strontium silver vanadium telluride SrAgVTe3 (P2_1/m, No. 11), (010) surface plane, 8.4 Å thick film
functional: r²SCAN
remark: doubtful: it includes the strain energy of another functional's geometry
E_surf: 0.5 J/m2

Au8In (C2/m), (100) surface, 8.6 Å film
functional: HSE12s
remark: doubtful: it includes the strain energy of another functional's geometry
E_surf: 0.9 J/m2